{"formula": "orthorhombic ordered TaNbCTe0.5S0.5", "sg": "#25", "case": "uniaxial [010] strain of +2%", "xc": "PET-MAD-S 1.6 (machine-learned potential)", "cell volume per atom [Å^3/atom]": 15.0}
{"formula": "Hf2CO", "sg": "R-3m", "xc": "GGA-PBEsol", "DOS within ~0.2 eV of EF [states/eV per atom]": 0.262, "mean carrier speed at the Fermi energy [10⁵ m/s]": 6.863}